Calculated properties

1. methylated a-SiO2 slab modeling SiOCH, bearing 2.8 Si-CH3 groups and 1.4 OH groups per nm², tricarbonyl(trimethylenemethane)ruthenium adsorbed on a full inhibitor layer of butyltrihydroxysilane (bound by Si(nBu)(OH)3 → SiC4H11O3* + H*; 2.8 per nm²), less one molecule per cell,, supercell area 1.45 nm², p_gas = 10 Pa: transition-state theory on rev-vdW-DF2//r2SCAN+rVV10 (remark: not checked against measurements; one patch of a glass that a learned potential made; the slab may have a lower form; with estimated vibrations) log10 of the equilibrium fractional coverage by the intact molecule, ignoring reactions (250 °C) -8.0
2. bare W(110), dicarbonyl(methylcyclopentadienyl)(nitrosyl)molybdenum adsorbed on a full inhibitor layer of acetylacetone (enol) (bound by Hacac → C5H7O2* + ½ H2; 2.7 per nm²), less one molecule per cell,, 1.48 nm² cell, gas at 10 Pa: transition-state theory on r2SCAN+rVV10 (remark: not checked against measurements; the adsorbed molecule has taken so much charge that it has all but reacted; with estimated vibrations) log10 of the equilibrium fractional coverage by the intact molecule, ignoring reactions (250 °C) 0.0
3. pristine TiN(100), HfCl4 adsorbed on a full inhibitor layer of 3-hexyne (bound by hexyne → C6H9* + ½ H2; 2.8 per nm²), less one molecule per cell,, supercell area 1.78 nm², p_gas = 10 Pa: transition-state theory on rev-vdW-DF2//r2SCAN+rVV10 (remark: not checked against measurements; its electronic state is in doubt; with estimated vibrations) log10 of the equilibrium fractional coverage by the intact molecule, ignoring reactions (250 °C) 0.0
4. Cu(111) (clean surface), (cyclopentadienyl)tris(dimethylamido)hafnium adsorbed on a full inhibitor layer of 3-hexyne (bound by hexyne → C6H9* + ½ H2; 2.7 per nm²), supercell area 1.48 nm², p_gas = 10 Pa: transition-state theory on optB88-vdW//r2SCAN+rVV10 (remark: not checked against measurements; the inhibitors move aside, over an unknown barrier; with estimated vibrations) log10 of the equilibrium fractional coverage by the intact molecule, ignoring reactions (250 °C) -5.7
5. amorphous HfO2 with 6.7 OH per nm², tetrakis(tert-butoxo)hafnium adsorbed, 2.39 nm² cell, gas at 10 Pa: transition-state theory on optB88-vdW//r2SCAN+rVV10 (remark: not checked against measurements; one patch of a glass that a learned potential made) log10 of the equilibrium fractional coverage by the intact molecule, ignoring reactions (250 °C) 0.0
6. Ru(0001) (clean surface), tricarbonyl(1,3-cyclohexadiene)ruthenium adsorbed on a full inhibitor layer of trimethoxy(propyl)silane (bound by Si(nPr)(OMe)3 → SiC6H15O3* + ½ H2; 1.9 per nm²), supercell area 1.57 nm², p_gas = 10 Pa: transition-state theory on optB88-vdW//r2SCAN+rVV10 (remark: not checked against measurements; it binds more strongly between the inhibitors; with estimated vibrations) log10 of the equilibrium fractional coverage by the intact molecule, ignoring reactions (250 °C) -7.0
7. bare Mo(110), MoCl5 adsorbed on a full inhibitor layer of aniline (bound by aniline → C6H6N* + ½ H2; 2.6 per nm²), less one molecule per cell,, 1.54 nm² cell, gas at 10 Pa: transition-state theory on r2SCAN+rVV10 (remark: not checked against measurements; with estimated vibrations) log10 of the equilibrium fractional coverage by the intact molecule, ignoring reactions (400 °C) 0.0
8. amorphous Si3N4 film surface with NH2 and NH site densities of 4.3 and 4.3 nm⁻², respectively, tetraisopropoxohafnium adsorbed on a full inhibitor layer of acetylacetone (enol) (bound by Hacac + NH2* → C5H7O2* + NH3; 3.4 per nm²), less one molecule per cell,, supercell area 1.16 nm², p_gas = 10 Pa: transition-state theory on rev-vdW-DF2//r2SCAN+rVV10 (remark: not checked against measurements; crowded by its periodic images; one patch of a glass that a learned potential made; the slab has a lower form; with estimated vibrations) log10 of the equilibrium fractional coverage by the intact molecule, ignoring reactions (250 °C) -8.3
9. non-crystalline Al2O3 with 7.2 surface OH groups per square nanometer, trimethylaluminium adsorbed on a full inhibitor layer of (dimethylamino)trimethylsilane (bound by SiMe3(NMe2) + H* → SiC3H9* + C2H7N; 2.7 per nm²), less one molecule per cell,, supercell area 1.11 nm², p_gas = 10 Pa: transition-state theory on ωB97M-V//r2SCAN+rVV10 (remark: not checked against measurements; one patch of a glass that a learned potential made; the slab has a lower form; with estimated vibrations) log10 of the equilibrium fractional coverage by the intact molecule, ignoring reactions (250 °C) 0.0
10. silicon (100) surface, 2×1 dimer reconstruction, with one hydrogen atom on each dimer atom, PH3 adsorbed, supercell area 1.18 nm², p_gas = 10 Pa: transition-state theory on ωB97M-V//r2SCAN+rVV10 (remark: not checked against measurements) log10 of the equilibrium fractional coverage by the intact molecule, ignoring reactions (250 °C) -8.1